When the polar dissociation of an isolated ZrCl(OH)<sub>3</sub> molecule to Zr(OH)<sub>3</sub>⁺ and Cl⁻ by electron impact is calculated with ωB97M-V//ωB97X-D3(BJ) (remark: not checked against measurements), the thermochemical threshold energy at 0 K is 7.89 eV.